Relaxed structures from a DFT study of Fe on Ge's site at the 30° Shockley partial in Ge (Fd-3m)

They can include metastable forms and reference structures, such as a clean host or a free molecule. Learned potentials proposed many of the starting structures, and made any amorphous part.

The defect in the dipole's cell (FeGe575, charge -2, net moment 4 μB), relaxed in r2SCAN:
576
Lattice="21.4749 -19.7064 0.976 20.3655 19.7064 -0.8394 0 0 16.0607" pbc="T T T"
Ge 12.513 9.434 -0.347
Ge 28.77 10.252 -0.276
Ge 17.223 6.146 -0.166
Ge 26.495 6.959 -0.187
Ge 26.471 9.41 -0.196
Ge 14.852 10.253 -0.22
Ge 14.861 12.723 -0.207
Ge 21.945 2.858 -0.055
Ge 17.28 3.687 -0.096
Ge 24.248 3.682 -0.081
Ge 24.189 6.137 -0.136
Ge 19.546 6.96 -0.136
Ge 19.521 9.419 -0.15
Ge 21.843 10.235 -0.144
Ge 21.848 12.694 -0.113
Ge 17.206 13.528 -0.125
Ge 24.165 13.512 -0.14
Ge 24.203 15.97 -0.072
Ge 17.266 15.993 -0.035
Ge 19.609 16.805 -0.018
Ge 19.748 -0.418 0.083
Ge 15.199 0.405 0.072
Ge 22.047 0.402 0.06
Ge 12.934 -0.429 0.155
Ge 12.97 -2.901 0.288
Ge 26.895 -2.872 0.251
Ge 31.73 -3.545 0.352
Ge 10.746 -6.302 0.463
Ge 31.638 -6.041 0.494
Ge 10.74 -3.896 0.462
Ge 8.409 -7.023 0.587
Ge 6.14 -2.896 0.705
Fe 33.988 -2.769 0.83
Ge 6.2 -0.41 0.881
Ge 3.943 0.426 0.981
Ge 41.282 -0.428 1.121
Ge 38.993 0.408 1.183
Ge 4.229 2.885 1.203
Ge 6.598 3.689 1.28
Ge 6.649 6.157 1.364
Ge 34.29 -0.467 1.502
Ge 34.565 3.764 1.508
Ge 34.584 6.201 1.549
Ge 8.997 6.949 1.575
Ge 11.348 10.305 1.623
Ge 32.257 3.001 1.737
Ge 13.711 6.142 1.741
Ge 29.959 7.008 1.678
Ge 29.943 9.447 1.699
Ge 9.598 -0.652 1.797
Ge 11.434 2.813 1.752
Ge 13.754 3.675 1.83
Ge 27.668 6.15 1.807
Ge 16.04 6.965 1.824
Ge 16.024 9.429 1.799
Ge 25.313 10.226 1.821
Ge 25.311 12.677 1.847
Ge 18.459 2.861 1.936
Ge 25.423 2.861 1.925
Ge 20.773 3.679 1.941
Ge 27.717 3.695 1.861
Ge 20.713 6.136 1.882
Ge 23.026 6.954 1.872
Ge 23.001 9.409 1.859
Ge 18.354 10.243 1.854
Ge 18.366 12.706 1.882
Ge 20.695 13.519 1.904
Ge 30.125 -0.4 2.022
Ge 25.559 0.404 2.012
Ge 20.749 15.979 1.981
Ge 23.072 16.805 1.961
Ge 16.287 -0.42 2.133
Ge 23.258 -0.42 2.056
Ge 11.747 0.386 2.135
Ge 18.588 0.406 2.089
Ge 18.758 -16.823 2.2
Ge 21.079 -15.99 2.177
Ge 21.07 -3.691 2.204
Ge 16.421 -2.877 2.224
Ge 23.382 -2.875 2.205
Ge 21.137 -13.53 2.25
Ge 16.524 -12.688 2.313
Ge 23.463 -12.71 2.263
Ge 16.525 -10.238 2.336
Ge 23.483 -10.247 2.293
Ge 18.836 -9.42 2.293
Ge 25.812 -9.431 2.336
Ge 18.814 -6.966 2.278
Ge 25.807 -6.965 2.313
Ge 14.172 -6.166 2.349
Ge 21.127 -6.148 2.263
Ge 14.129 -3.712 2.293
Ge 28.108 -3.671 2.302
Ge 30.446 -2.84 2.316
Ge 28.136 -6.14 2.382
Ge 9.581 -3.009 2.436
Ge 32.268 0.653 2.395
Ge 30.499 -10.268 2.497
Ge 11.895 -9.461 2.461
Ge 11.881 -7.023 2.483
Ge 32.848 -6.907 2.527
Ge 7.253 -6.218 2.615
Ge 35.186 -6.07 2.749
Ge 7.276 -3.778 2.658
Ge 35.231 -3.567 2.742
Ge 7.574 0.375 2.804
Ge 37.607 -2.896 2.98
Ge 2.827 -0.428 2.982
Ge 0.542 0.414 3.045
Ge 37.888 -0.434 3.197
Ge 35.647 0.458 3.323
Ge 7.799 2.825 3.268
Ge 35.706 2.922 3.481
Ge 10.177 6.085 3.617
Ge 33.429 7.011 3.575
Ge 10.17 3.588 3.686
Ge 31.1 3.891 3.707
Ge 31.091 6.295 3.703
Ge 12.51 6.951 3.718
Ge 12.514 9.439 3.66
Ge 28.788 10.235 3.738
Ge 17.217 6.14 3.849
Ge 26.507 6.965 3.823
Ge 26.478 9.416 3.817
Ge 14.849 10.262 3.791
Ge 14.86 12.741 3.788
Ge 14.949 2.856 3.882
Ge 28.875 2.883 3.868
Ge 17.273 3.68 3.921
Ge 24.257 3.68 3.93
Ge 24.201 6.136 3.876
Ge 19.54 6.957 3.88
Ge 19.522 9.417 3.862
Ge 21.843 10.235 3.869
Ge 21.856 12.695 3.898
Ge 17.208 13.528 3.895
Ge 24.176 13.514 3.872
Ge 24.225 15.974 3.938
Ge 28.916 0.409 3.99
Ge 21.953 2.859 3.958
Ge 17.286 15.989 3.99
Ge 19.617 16.807 4.016
Ge 19.797 -0.417 4.085
Ge 26.648 -0.418 4.074
Ge 15.073 0.403 4.12
Ge 22.096 0.404 4.061
Ge 22.216 -16.819 4.176
Ge 17.642 -15.967 4.237
Ge 24.556 -15.988 4.196
Ge 17.594 -3.696 4.231
Ge 24.565 -3.695 4.236
Ge 19.897 -2.872 4.2
Ge 12.766 -0.455 4.233
Ge 17.677 -13.515 4.3
Ge 24.62 -13.526 4.273
Ge 19.989 -12.697 4.269
Ge 26.96 -12.712 4.337
Ge 19.997 -10.24 4.297
Ge 22.316 -9.424 4.297
Ge 15.345 -6.973 4.344
Ge 22.297 -6.966 4.281
Ge 17.651 -6.15 4.287
Ge 24.619 -6.153 4.304
Ge 12.97 -2.903 4.309
Ge 26.882 -2.867 4.265
Ge 13.067 -10.265 4.438
Ge 26.991 -10.24 4.358
Ge 15.367 -9.422 4.354
Ge 29.347 -6.936 4.419
Ge 31.717 -3.576 4.425
Ge 29.33 -9.421 4.476
Ge 10.699 -6.173 4.488
Ge 31.686 -6.073 4.509
Ge 10.683 -3.71 4.494
Ge 8.406 -7.023 4.604
Ge 6.184 -2.926 4.711
Ge 34.125 -2.852 4.835
Ge 6.398 -0.459 4.827
Ge 4.096 0.407 4.945
Ge 32.309 0.649 4.95
Ge 41.23 -0.426 5.183
Ge 4.253 2.877 5.206
Ge 34.448 -0.417 5.281
Ge 38.945 0.418 5.256
Ge 6.614 3.68 5.274
Ge 6.659 6.151 5.368
Ge 34.583 3.793 5.503
Ge 32.289 2.999 5.619
Ge 34.588 6.223 5.564
Ge 9.004 6.945 5.583
Ge 11.349 10.284 5.643
Ge 29.952 7.019 5.748
Ge 29.941 9.455 5.745
Ge 11.404 2.792 5.781
Ge 13.737 3.656 5.85
Ge 13.7 6.128 5.758
Ge 27.661 6.154 5.83
Ge 16.033 6.953 5.839
Ge 16.024 9.421 5.806
Ge 25.312 10.222 5.836
Ge 30.264 -0.366 5.929
Ge 18.465 2.86 5.945
Ge 25.416 2.864 5.949
Ge 27.708 3.7 5.87
Ge 20.716 6.136 5.892
Ge 23.029 6.953 5.881
Ge 23.001 9.407 5.871
Ge 18.357 10.233 5.867
Ge 18.375 12.696 5.893
Ge 25.307 12.672 5.868
Ge 20.704 13.516 5.916
Ge 20.775 3.68 5.952
Ge 20.771 15.975 5.996
Ge 23.093 16.806 5.972
Ge 16.325 -0.422 6.097
Ge 23.228 -0.42 6.105
Ge 18.615 0.406 6.068
Ge 25.519 0.408 6.077
Ge 18.755 -16.816 6.228
Ge 21.079 -15.984 6.201
Ge 21.066 -3.692 6.222
Ge 16.424 -2.877 6.229
Ge 23.377 -2.875 6.222
Ge 21.135 -13.525 6.27
Ge 16.531 -12.682 6.323
Ge 23.461 -12.702 6.282
Ge 23.485 -10.24 6.309
Ge 18.838 -9.418 6.31
Ge 18.812 -6.964 6.298
Ge 25.812 -6.957 6.327
Ge 21.125 -6.148 6.282
Ge 14.133 -3.715 6.313
Ge 28.115 -3.657 6.309
Ge 11.574 0.357 6.26
Ge 16.527 -10.234 6.352
Ge 11.896 -9.464 6.45
Ge 25.816 -9.423 6.354
Ge 11.885 -7.028 6.446
Ge 14.177 -6.168 6.356
Ge 28.146 -6.13 6.397
Ge 30.455 -2.806 6.361
Ge 30.497 -10.273 6.513
Ge 32.84 -6.934 6.568
Ge 7.247 -6.225 6.636
Ge 9.549 -3 6.586
Ge 7.255 -3.788 6.706
Ge 35.188 -6.145 6.785
Ge 35.218 -3.673 6.889
Ge 2.899 -0.425 6.942
Ge 7.39 0.412 6.929
Ge 37.586 -2.887 6.978
Ge 0.613 0.415 7.018
Ge 37.741 -0.416 7.249
Ge 9.528 -0.648 7.261
Ge 7.763 2.847 7.302
Ge 35.436 0.446 7.38
Ge 35.654 2.913 7.491
Ge 10.167 6.087 7.637
Ge 33.43 7.016 7.595
Ge 10.153 3.593 7.705
Ge 31.157 3.703 7.706
Ge 31.137 6.165 7.709
Ge 12.506 6.944 7.735
Ge 12.514 9.428 7.681
Ge 26.494 6.96 7.842
Ge 26.471 9.41 7.835
Ge 14.856 10.239 7.803
Ge 28.77 10.254 7.757
Ge 14.875 12.71 7.821
Ge 14.965 2.853 7.893
Ge 28.869 2.89 7.876
Ge 17.282 3.681 7.932
Ge 24.246 3.684 7.948
Ge 17.227 6.138 7.858
Ge 24.188 6.138 7.894
Ge 19.547 6.957 7.893
Ge 19.525 9.415 7.878
Ge 21.846 10.232 7.885
Ge 21.852 12.691 7.916
Ge 17.217 13.518 7.903
Ge 24.168 13.511 7.89
Ge 29.074 0.442 7.952
Ge 21.943 2.859 7.974
Ge 17.274 15.981 7.994
Ge 24.213 15.969 7.96
Ge 19.618 16.804 8.015
Ge 19.745 -0.418 8.113
Ge 26.766 -0.412 8.058
Ge 15.2 0.404 8.101
Ge 22.044 0.403 8.088
Ge 22.234 -16.818 8.186
Ge 24.572 -15.99 8.201
Ge 17.582 -3.694 8.247
Ge 24.57 -3.688 8.246
Ge 19.883 -2.873 8.214
Ge 12.935 -0.431 8.185
Ge 17.613 -15.985 8.258
Ge 17.66 -13.526 8.319
Ge 24.627 -13.528 8.282
Ge 19.979 -12.705 8.286
Ge 26.967 -12.721 8.347
Ge 19.994 -10.246 8.313
Ge 22.315 -9.426 8.313
Ge 22.3 -6.966 8.295
Ge 17.638 -6.15 8.304
Ge 24.623 -6.149 8.318
Ge 12.97 -2.902 8.319
Ge 26.895 -2.866 8.279
Ge 26.991 -10.248 8.372
Ge 15.36 -9.429 8.371
Ge 15.333 -6.978 8.362
Ge 29.333 -6.942 8.441
Ge 13.048 -10.245 8.457
Ge 29.328 -9.428 8.493
Ge 10.747 -6.303 8.495
Ge 31.67 -6.085 8.541
Ge 10.741 -3.897 8.493
Ge 31.669 -3.587 8.474
Ge 8.409 -7.022 8.62
Ge 6.147 -2.896 8.737
Ge 34.045 -2.839 8.903
Ge 6.202 -0.41 8.912
Ge 3.946 0.426 9.013
Ge 41.288 -0.428 9.15
Ge 39.001 0.41 9.218
Ge 4.231 2.885 9.235
Ge 6.6 3.687 9.31
Ge 34.269 -0.395 9.404
Ge 6.648 6.155 9.396
Ge 34.564 3.76 9.545
Ge 34.582 6.2 9.582
Ge 8.997 6.942 9.604
Ge 29.957 7.009 9.713
Ge 29.942 9.448 9.733
Ge 11.348 10.274 9.661
Ge 9.6 -0.654 9.828
Ge 11.435 2.81 9.781
Ge 32.258 2.99 9.762
Ge 13.712 6.137 9.77
Ge 27.665 6.152 9.839
Ge 16.044 6.951 9.847
Ge 16.031 9.411 9.821
Ge 13.755 3.671 9.859
Ge 27.712 3.698 9.892
Ge 20.713 6.135 9.912
Ge 23.027 6.953 9.903
Ge 23.001 9.408 9.89
Ge 18.357 10.236 9.881
Ge 25.313 10.226 9.852
Ge 18.371 12.699 9.915
Ge 25.313 12.676 9.878
Ge 20.699 13.516 9.932
Ge 30.091 -0.398 10.049
Ge 25.549 0.408 10.044
Ge 18.46 2.86 9.966
Ge 25.418 2.864 9.955
Ge 20.773 3.679 9.972
Ge 20.755 15.976 10.012
Ge 23.077 16.804 9.989
Ge 23.25 -0.419 10.085
Ge 18.588 0.406 10.12
Ge 18.76 -16.823 10.235
Ge 21.082 -15.991 10.209
Ge 21.061 -3.692 10.229
Ge 23.37 -2.875 10.227
Ge 16.287 -0.42 10.163
Ge 11.749 0.383 10.165
Ge 21.136 -13.531 10.281
Ge 16.523 -12.692 10.345
Ge 23.462 -12.711 10.294
Ge 23.481 -10.249 10.323
Ge 18.834 -9.423 10.323
Ge 18.811 -6.968 10.308
Ge 25.8 -6.968 10.344
Ge 21.123 -6.149 10.292
Ge 14.128 -3.712 10.325
Ge 28.084 -3.679 10.332
Ge 16.421 -2.877 10.255
Ge 16.523 -10.242 10.367
Ge 25.81 -9.433 10.368
Ge 14.172 -6.166 10.38
Ge 28.129 -6.146 10.422
Ge 30.408 -2.827 10.415
Ge 32.244 0.631 10.405
Ge 30.494 -10.277 10.533
Ge 11.894 -9.46 10.496
Ge 11.88 -7.021 10.516
Ge 9.584 -3.01 10.468
Ge 32.841 -6.946 10.591
Ge 7.254 -6.217 10.646
Ge 7.279 -3.778 10.691
Ge 35.195 -6.166 10.798
Ge 7.577 0.374 10.835
Ge 35.222 -3.698 10.9
Ge 37.599 -2.908 10.991
Ge 2.826 -0.429 11.013
Ge 0.539 0.41 11.08
Ge 37.886 -0.448 11.22
Ge 35.624 0.377 11.348
Ge 7.799 2.823 11.3
Ge 35.692 2.867 11.5
Ge 10.175 6.08 11.65
Ge 33.429 7.005 11.61
Ge 10.171 3.584 11.714
Ge 31.102 3.872 11.738
Ge 31.092 6.281 11.732
Ge 12.51 6.94 11.749
Ge 12.513 9.424 11.702
Ge 26.477 9.417 11.849
Ge 14.857 10.225 11.812
Ge 28.787 10.237 11.77
Ge 14.874 12.686 11.837
Ge 14.95 2.855 11.913
Ge 28.868 2.884 11.897
Ge 17.216 6.14 11.88
Ge 24.2 6.137 11.908
Ge 19.54 6.957 11.91
Ge 26.506 6.965 11.856
Ge 19.521 9.417 11.894
Ge 21.843 10.235 11.9
Ge 21.855 12.694 11.93
Ge 17.207 13.515 11.924
Ge 24.175 13.513 11.902
Ge 28.904 0.414 12.03
Ge 21.952 2.86 11.989
Ge 17.273 3.679 11.951
Ge 24.256 3.68 11.963
Ge 17.26 15.977 12.031
Ge 24.225 15.973 11.968
Ge 19.6 16.8 12.033
Ge 19.797 -0.417 12.117
Ge 26.637 -0.418 12.101
Ge 22.095 0.404 12.094
Ge 22.214 -16.823 12.208
Ge 24.554 -15.991 12.227
Ge 19.897 -2.873 12.231
Ge 15.074 0.403 12.151
Ge 17.628 -15.992 12.27
Ge 17.666 -13.534 12.332
Ge 24.617 -13.53 12.305
Ge 19.981 -12.709 12.299
Ge 19.99 -10.249 12.327
Ge 22.309 -9.431 12.327
Ge 22.289 -6.972 12.309
Ge 17.65 -6.152 12.318
Ge 24.609 -6.158 12.334
Ge 17.594 -3.697 12.261
Ge 24.542 -3.7 12.255
Ge 12.972 -2.902 12.342
Ge 26.849 -2.87 12.288
Ge 12.767 -0.455 12.264
Ge 26.957 -12.717 12.368
Ge 26.986 -10.246 12.39
Ge 15.366 -9.425 12.385
Ge 15.345 -6.975 12.375
Ge 13.067 -10.27 12.47
Ge 29.324 -9.43 12.511
Ge 29.336 -6.947 12.458
Ge 10.699 -6.172 12.52
Ge 10.684 -3.709 12.526
Ge 31.681 -3.595 12.494
Ge 8.406 -7.022 12.636
Ge 31.675 -6.092 12.561
Ge 6.184 -2.926 12.742
Ge 34.084 -2.905 12.937
Ge 6.397 -0.459 12.857
Ge 4.093 0.405 12.976
Ge 32.314 0.604 12.975
Ge 41.216 -0.434 13.212
Ge 4.251 2.874 13.238
Ge 34.449 -0.465 13.337
Ge 38.925 0.397 13.301
Ge 6.612 3.677 13.306
Ge 6.655 6.147 13.4
Ge 34.586 3.758 13.532
Ge 32.29 2.965 13.645
Ge 34.588 6.197 13.592
Ge 9 6.94 13.614
Ge 11.342 10.28 13.677
Ge 11.403 2.794 13.813
Ge 13.699 6.128 13.793
Ge 29.954 7.014 13.777
Ge 16.021 9.421 13.846
Ge 29.942 9.451 13.773
Ge 13.736 3.655 13.881
Ge 27.709 3.7 13.904
Ge 20.714 6.137 13.924
Ge 27.662 6.153 13.861
Ge 16.033 6.954 13.871
Ge 23.028 6.953 13.913
Ge 22.999 9.408 13.903
Ge 18.354 10.235 13.898
Ge 25.311 10.223 13.868
Ge 18.37 12.698 13.931
Ge 25.305 12.673 13.899
Ge 20.699 13.516 13.946
Ge 30.25 -0.396 13.95
Ge 18.464 2.863 13.978
Ge 25.417 2.863 13.98
Ge 20.776 3.681 13.984
Ge 20.757 15.977 14.021
Ge 23.083 16.805 13.997
Ge 16.325 -0.421 14.128
Ge 23.23 -0.421 14.136
Ge 18.615 0.408 14.101
Ge 25.522 0.406 14.113
Ge 21.068 -15.993 14.232
Ge 18.745 -16.832 14.262
Ge 21.128 -13.533 14.3
Ge 23.453 -12.709 14.312
Ge 23.477 -10.247 14.338
Ge 18.835 -9.423 14.341
Ge 18.811 -6.968 14.329
Ge 21.123 -6.151 14.313
Ge 14.136 -3.714 14.345
Ge 21.066 -3.694 14.253
Ge 28.066 -3.67 14.316
Ge 16.427 -2.877 14.261
Ge 23.376 -2.877 14.254
Ge 11.573 0.358 14.289
Ge 16.527 -12.692 14.354
Ge 16.524 -10.241 14.382
Ge 25.806 -9.432 14.384
Ge 25.801 -6.967 14.355
Ge 14.178 -6.168 14.387
Ge 28.127 -6.139 14.43
Ge 30.382 -2.837 14.41
Ge 30.493 -10.281 14.548
Ge 11.896 -9.465 14.48
Ge 11.886 -7.028 14.477
Ge 32.839 -6.944 14.618
Ge 9.547 -2.999 14.617
Ge 7.245 -6.224 14.667
Ge 7.253 -3.787 14.737
Ge 35.195 -6.164 14.791
Ge 35.153 -3.723 15.021
Ge 37.534 -2.92 15.011
Ge 2.893 -0.426 14.97
Ge 0.604 0.41 15.047
Ge 7.389 0.413 14.96
Ge 9.527 -0.646 15.291
Ge 37.716 -0.446 15.287
Ge 7.762 2.847 15.334
Ge 35.407 0.395 15.477
Ge 35.654 2.878 15.524
Ge 33.433 7.009 15.621
Ge 10.152 3.595 15.737
Ge 31.161 3.695 15.734
Ge 10.167 6.089 15.669
Ge 31.141 6.158 15.734
Ge 12.504 6.949 15.768
Ge 14.964 2.855 15.925
Ge 28.873 2.884 15.906
Ge 29.093 0.437 15.988
Ge 26.78 -0.416 16.088
Ge 22.228 -16.825 16.214
Ge 24.565 -15.995 16.231
Ge 19.889 -2.873 16.248
Ge 17.602 -15.989 16.287
Ge 24.621 -13.535 16.312
Ge 19.976 -12.707 16.317
Ge 19.994 -10.247 16.344
Ge 22.314 -9.427 16.344
Ge 22.301 -6.967 16.326
Ge 17.64 -6.15 16.335
Ge 24.623 -6.15 16.349
Ge 17.586 -3.694 16.279
Ge 24.571 -3.688 16.28
Ge 17.658 -13.531 16.35
Ge 26.96 -12.728 16.377
Ge 26.984 -10.258 16.401
Ge 15.36 -9.43 16.4
Ge 15.334 -6.979 16.392
Ge 13.05 -10.25 16.484
Ge 29.315 -9.435 16.523
Ge 29.332 -6.956 16.463
